Calculations on La2Pd3Ga (Fmmm) with r²SCAN yield a spectral width of the indefinite-permittivity range of 0.00 eV and a mean imaginary part of the interband dielectric function from 800 to 2500 nm of 37.